DFT results

DFT-r2SCAN gives Nb2SrO4 in #57 a volumetric mass density of 5.97 g/cm3, a formation energy with respect to competing phases of -28 meV per atom and an atomisation energy per atom of 6.61 eV atom⁻¹.
DFT-r2SCAN gives orthorhombic ZrCaO3 a volumetric mass density of 4.62 g/cm3, a formation energy with respect to competing phases of -20 meV per atom and an atomisation energy per atom of 6.85 eV atom⁻¹. In experiments on ZrCaO3 (Pnma), the density is 4.621 g/cm³ (perovskite type, X-ray cell volume).
r2SCAN+D4 gives Ti3Se2S4 in #12 a volumetric mass density of 3.86 g/cm3, a formation energy with respect to competing phases of 4 meV per atom and a N(EF) of 0.04 per eV per atom.
r2SCAN+rVV10 predicts that PbSi3Te4 in #221 has a volumetric mass density of 6.14 g/cm3, a formation energy with respect to competing phases of 368 meV per atom, an atomisation energy per atom of 3.26 eV atom⁻¹ and a N(EF) of 0.05 per eV per atom.
DFT-r2SCAN gives Ca3BN3 in #123 a volumetric mass density of 2.82 g/cm3, a formation energy with respect to competing phases of -53 meV per atom and an atomisation energy per atom of 5.10 eV atom⁻¹.
DFT-r2SCAN gives GaCdEr in #189 a volumetric mass density of 9.06 g/cm3, a formation energy with respect to competing phases of -37 meV per atom and a N(EF) of 0.12 per eV per atom.
DFT-r2SCAN gives Ga2PbO4 in #40 a volumetric mass density of 6.43 g/cm3, a formation energy with respect to competing phases of 1 meV per atom and an atomisation energy per atom of 4.68 eV atom⁻¹.
DFT-r2SCAN predicts that SnGaCa in #194 has a volumetric mass density of 4.95 g/cm3, a formation energy with respect to competing phases of -21 meV per atom, an atomisation energy per atom of 3.32 eV atom⁻¹ and a N(EF) of 0.10 per eV per atom.
DFT-r2SCAN predicts that Bi2O5S in #7 has a volumetric mass density of 6.87 g/cm3, a formation energy with respect to competing phases of 69 meV per atom and an atomisation energy per atom of 4.06 eV atom⁻¹.
r2SCAN+rVV10 predicts that Zr3Lu4O12 in #2 has a volumetric mass density of 8.02 g/cm3, a formation energy with respect to competing phases of -22 meV per atom and an atomisation energy per atom of 7.56 eV atom⁻¹.
r2SCAN+rVV10 predicts that SrSn3Te4 in Pm has a volumetric mass density of 6.02 g/cm3, a formation energy with respect to competing phases of 40 meV per atom and an atomisation energy per atom of 3.48 eV atom⁻¹.
DFT-PBEsol predicts that HfTaPt6 in P63/mmc has a volumetric mass density of 20.35 g/cm3, a formation energy with respect to competing phases of 25 meV per atom and a N(EF) of 0.39 per eV per atom.